Task: estimate the RPBE//rev-vdW-DF2 result for PF<sub>3</sub>(ads) on N-precovered Ru(0001) with an N areal density of 3.8 × 10^14 cm⁻² (1.59 nm² cell) (remark: the same calculation in rev-vdW-DF2 missed its lab check on clean surfaces; the clean surface's cell may differ in width).
Answer: ΔΔE_ads vs. clean surface (positive = weaker binding) 0.24 eV

Q: What does optB88-vdW//rev-vdW-DF2 give for HCOO on Mo(110) precovered with 1.7 ethylbenzene molecules per nm² (1.75 nm² cell, PhEt: ethylbenzene) (remark: the same calculation in rev-vdW-DF2 missed its lab check on clean surfaces; the search may have missed a lower arrangement of the layer; the clean surface's cell may differ in width)?
A: The ΔΔE_ads vs. clean surface (positive = weaker binding) is -0.12 eV.